Computed values

1. HfFeSi (space group Pnma), without spin polarization: r2SCAN volume 14 Å^3/atom
2. LaCoN3 (space group C2/m): r²SCANh E_form -0.5 eV atom⁻¹
3. GdIn (110) surface (space group P4/mmm): r2SCAN (remark: on (110), nearest to Gd) r²SCAN co-adsorption energy of adjacent H2O fragments -1.82 eV
4. BaCaBi3 (210) surface (space group Pnna): r²SCAN+rVV10 work function Φ 3.4 eV
5. PrMg2Au4 (space group I4/mmm): r2SCAN (remark: 4f moments left out) net magnetic moment μ 0.0 μB per atom
6. BaCaV2O7 (space group P2_1/c): r²SCAN+U net magnetic moment μ 0.0 μB per atom
7. copper iron selenide (CuFeSe2) (space group P-42m), (001) surface plane, slab: large: r2SCAN adsorption energy E_ads of H at the r2SCAN level 0.55 eV
8. PbSi7 (space group P-43m): r2SCAN E_form 0.2 eV atom⁻¹